Calculated properties

the gas-phase dissociation GaCl2(PH3)⁻ (in loosely held pieces) → GaCl(PH3)⁻ + Cl by ωB97M-V//ωB97X-D3(BJ) (remark: not checked against measurements) => ΔE_diss(0 K) 4.93 eV
N occupying the oxygen site in a-InGaZnO4, relative to half a molecule each of N2 and O2, electron chemical potential at the CBM, O site with original nearest neighbours Ga at 1.89, 1.89 Å and In at 2.20 Å by hybrid DFT (HSE06) (remark: a learned potential made the glass; not checked against measurements, and a related check on crystals missed; one site in one model) => charged-state formation energy (q = +1) 5.16 eV, charged-state formation energy (q = -1) 3.85 eV
gas-phase reaction ZnH(SiMe3) → Zn + SiHMe3 by ωB97M-V//PBE0-D3(BJ) (remark: not checked against measurements) => ΔH_298K for the reaction -21.7 kJ/mol, ΔrG (298 K, 1 bar) -53 kJ/mol, ΔrG (500 K, 1 bar) -75 kJ/mol, ΔrG (700 K, 1 bar) -96 kJ/mol
W atom inserted into amorphous Ti42C17N41, seeded in the largest open-volume sites and relaxed, site-averaged by RPBE on r2SCAN geometries (remark: not checked against measurements; a learned potential made the glass; the glass settled further at some sites) => insertion energy relative to bulk W 1.13 eV
gas-phase reaction ReO3Cl → ReO3 + Cl by ωB97M-V//PBE0-D3(BJ) => bond dissociation enthalpy (BDE) at 298 K 393.7 kJ/mol, ΔrG (298 K, 1 bar) 351 kJ/mol, ΔrG (500 K, 1 bar) 322 kJ/mol, ΔrG (700 K, 1 bar) 294 kJ/mol
dissociative electron ionisation of an isolated RuClBr2 molecule giving neutral RuBr2, Cl⁺ and 2 outgoing electrons by B2GP-PLYP-D3(BJ)//ωB97X-D3(BJ) (remark: not checked against measurements) => 0 K thermochemical limit for the reaction 15.46 eV
Ti(N(CH3)2)2(C2H5)Cl adsorbed on Al-terminated γ-TiAl(110) by rev-vdW-DF2 (remark: this method missed its lab check) => formation energy relative to Ti(s), CH4(g), NH3(g), HCl(g) and H2(g) 0.61 eV
NMe3 adsorbed on amorphous Si2N2O with 1.7 NH2, 3.4 OH and 3.4 NH per nm², coverage 0.85 × 10¹⁴ cm⁻², molecular state by r2SCAN+rVV10 (remark: one small patch, and a learned potential made the glass; the surface is metastable, as it has a lower form) => shortest donor-H-to-acceptor distance in O-H···N hydrogen bonds from the surface 1.59 angstrom, largest C-N bond length change upon adsorption 0.011 angstrom